Computed values

(1-10) Ca35ZrN12Te18 surface (space group P1)
functional: r2SCAN+rVV10
remark: may be polar
surface energy σ: 0.82 J m⁻²

MnCo3Al4 (space group I4/mmm)
functional: r2SCAN
G-modulus: 105 GPa
Young's modulus: 248 GPa

Mg3Ga2Ge3 (space group Pnma)
functional: r2SCAN
calculated density: 4.61 g/cm³
energy relative to the most stable decomposition products: 95 meV per atom
cohesive energy: 2.91 eV per atom
electronic density of states at the Fermi level N(EF): 0.25 per eV per atom

(210) ε-Ti2N surface (space group P4_2/mnm)
functional: PBEsol
WF: 3.92 eV

hR24-WB3 (space group R-3m), dilute S solute
functional: r2SCAN
sulfur heat of solution: 4.29 eV
dissolution energy of sulfur at saturation: 5.59 eV
S-induced volume change per dopant atom: 7.6 Å^3
solute–vacancy binding energy of sulfur: 3.26 eV

(01-12) Sc2O3 surface (space group R-3c)
functional: r2SCAN
E_ads(NH3) on a metal or metalloid ion: -1.08 eV

CoGeTe (space group Pbca)
functional: HSE06
calculated band gap Eg: 0.79 eV
experiment: band gap = 0.6 eV (orthorhombic, approximate)

NaC3ON3 (space group Pbca)
functional: r2SCAN+rVV10
bulk modulus B: 13 GPa